Compound & Space group & System & Method & Remark & Result \\
\hline
baddeleyite-type HfO$_2$ & - & Si$_\text{Hf}$ center, charge -1, spin 1/2, about C1 symmetry, nucleus: O with 3 Hf at 2.07 to 2.15 Å, 2.66 Å from the atom with the most spin & PBEsol on HSE06 geometries & - & a$_{iso}$(¹⁷O) -24.0 MHz; oxygen-17 anisotropic hyperfine constant b, defined by A∥ = a + 2b -3.54 MHz; eQV_zz/h at the ¹⁷O nucleus 0.79 MHz; Voronoi spin population of the atom 0.040 electrons \\
Al(C2H5)2F adsorbed on Al/Co-terminated CoAl(110) & - & - & r2SCAN+rVV10//rev-vdW-DF2 & the same calculation in rev-vdW-DF2 missed its lab check; some starts fell apart, so it may be short-lived; the slab's lower magnetic state isn't used & adsorbate binding energy (negative = attractive) -2.10 eV; formation energy relative to Al(s), CH$_4$(g), HF(g) and H$_2$(g) -0.28 eV \\
rutile-type TiO$_2$ with 2 substitutional B on the Ti sublattice and 1 vacancy on the O sublattice per 8-formula-unit cell & - & most stable configuration found, cell and ions fully relaxed, P1 symmetry, ideal rutile axes (a ≤ b) & r2SCAN+rVV10 & this method missed its lab check; the rutile cell is probably only metastable; the cell is polar, so this may be a frozen ferroelectric's response; undoped rutile TiO2 comes out much too soft & ω$_{soft}$ (E ∥ a) 137 cm^-1; polar soft-mode frequency ω$_{SM}$ along b 138 cm^-1; soft-mode frequency along the c axis 302 cm^-1; fraction of the a-axis ionic permittivity due to the soft mode 0.11; proportion of the ionic dielectric response along b arising from the soft phonon 0.14; proportion of the ionic dielectric response along c arising from the soft phonon 0.16 \\
gaseous HfO2 & - & name: hafnium dioxide & ωB97X-D3(BJ) & - & Hirshfeld charge of the hafnium atom 1.07 e; charge on each oxygen atom by Hirshfeld partitioning -0.54 e \\
Rh2P & Fm-3m & - & TASK & not checked against measurements & combined area of the spin-up and spin-down Fermi surfaces 31.8 Å⁻²; average Fermi velocity 9.60 ×10⁵ m/s; Fermi-level DOS per atom 0.291 states/(eV atom) \\
amorphous indium gallium zinc oxide with an atomic ratio of In:Ga:Zn = 4:2:3 & - & defectless & r2SCAN ΔSCF & such values missed their lab check; a learned potential made the glass & change in the mean binding-energy difference O 1s less In 3d (relative to crystalline In2O3, highest of 6 quenched samples) 0.15 eV; 1σ spread of the change in the mean binding energy difference (O 1s − In 3d) across 6 quenched samples 0.06 eV; change in the mean binding-energy difference O 1s less Zn 2p (relative to crystalline ZnO, mean over 6 quenched samples) -0.31 eV; change in the mean binding-energy difference O 1s less Zn 2p (relative to crystalline ZnO, lowest of 6 quenched samples) -0.39 eV; change in the mean binding-energy difference O 1s less Zn 2p (relative to crystalline ZnO, highest of 6 quenched samples) -0.24 eV; 1σ spread of the change in the mean binding energy difference (O 1s − Zn 2p) across 6 quenched samples 0.06 eV \\
amorphous indium gallium zinc oxide (In:Ga:Zn = 3:1:2 in atomic ratio) with interstitial hydrogen & - & q = -1, H–Zn = 1.82 Å, H–In = 1.90 Å, nearest O at 2.40 Å from H & r²SCAN & a learned potential made the glass; this method's wavenumbers just missed their lab check & top harmonic frequency among the H vibrations 1235 cm^-1; net atomic charge of H from Bader analysis -0.43 e \\
Pt(111) without adsorbates & - & one impact of a neutral 4 eV Xe atom, snapshot at maximum force on the projectile, 45° off normal, 0 K slab, initial line of flight 1.84 and 1.91 Å from two outermost-layer Pt atoms & r2SCAN molecular dynamics & one trajectory, not a mean & force F exerted on the projectile 5.0 eV/Å; nearest-neighbour projectile–Pt separation d$_{NN}$ 2.38 Å; depth z of the projectile (z = 0 at the topmost host atom, z > 0 below) -2.08 Å; E$_k$(projectile) 2.34 eV \\